First-principles data

| crystal | theory | remark | result |
|---|---|---|---|
| film of Fm-3m ZrN(100) on Fm-3m SrO(100) | r2SCAN+rVV10 | this method failed a lab check: work of separation | ideal work of separation 0.70 J m-2 |
| film of Pm-3m LiTl(110) on I-42d CuInTe<sub>2</sub>(110) | r2SCAN+rVV10 | this method failed a lab check: work of separation | ideal work of separation 0.88 J m-2 |
| film of Fd-3m Ca<sub>2</sub>Ta<sub>2</sub>O<sub>7</sub>(110) on F-43m InAs(110) | r2SCAN+rVV10 | - | ideal work of separation 0.38 J m-2; smallest cross-interface atomic separation 2.13 Å; interface dipole -1.29 eV |
| film of Fm-3m Cu(110) on I4/mmm TiGa<sub>3</sub>(112) | r2SCAN+rVV10 | - | ideal work of separation 3.00 J m-2; smallest cross-interface atomic separation 2.36 Å; work function of Cu minus that of TiGa<sub>3</sub> 0.39 eV |
| Ca(111) on N-ended Ti3AlN(111) (antiperovskite structure) | r2SCAN+rVV10 | - | ideal work of separation 2.19 J m-2; interfacial work of adhesion (bounded above by 2γ of the metal) 1.12 J m-2; equilibrium contact angle 0 °; metal–substrate distance 1.71 Å |
| Pnma BaCu2Se2(001) on P-1 In4Sn3O12(001) | r2SCAN+rVV10 | - | ideal work of separation 1.39 J m-2; smallest cross-interface atomic separation 1.89 Å; interface dipole -0.45 eV |
| film of P6<sub>3</sub>/mmc Ti<sub>2</sub>AlC(0001) on Pm-3m ZrRh<sub>3</sub>(111) | r2SCAN+rVV10 | - | ideal work of separation 4.97 J m-2; smallest cross-interface atomic separation 2.46 Å; work function of Ti<sub>2</sub>AlC minus that of ZrRh<sub>3</sub> -0.07 eV |
| film of R-3m GaGeTe(0001) on P4<sub>2</sub>/nmc Zn<sub>3</sub>P<sub>2</sub>(101) | r2SCAN+rVV10 | - | ideal work of separation 0.39 J m-2; smallest cross-interface atomic separation 2.80 Å; interface dipole -0.70 eV |
| film of Fm-3m Co(100) on Pna2<sub>1</sub> LiB<sub>3</sub>O<sub>5</sub>(100) | r2SCAN+rVV10 | this method failed a lab check: work of separation | ideal work of separation 0.63 J m-2 |
| film of I4/mmm SrGa<sub>4</sub>(112) on Pnma MgB<sub>4</sub>(101) | r2SCAN+rVV10 | this method failed a lab check: work of separation | ideal work of separation 1.88 J m-2 |
| film of Fm-3m LuS(100) on P6<sub>3</sub>/mmc Ti<sub>2</sub>AlN(0001) | r2SCAN+rVV10 | - | ideal work of separation 2.38 J m-2; smallest cross-interface atomic separation 2.51 Å; work function of LuS minus that of Ti<sub>2</sub>AlN -2.43 eV |
| P63mc BeO(11-20) on F-43m BAs(110) | r2SCAN+rVV10 | - | ideal work of separation 0.25 J m-2; smallest cross-interface atomic separation 1.55 Å; interface dipole -1.28 eV |